First-principles data

[r2SCAN] Fe₁₀PbSn (C2/m, no. 12): net magnetic moment = 2.11 μB/atom
[HSE06] As₄Co₂Pd₂Ti₃ (Pm, no. 6), Pt_Pd (10-fold site), 1 of 6 replaced: density of states within about 0.4 eV of the Fermi level = 0.288 states/eV per atom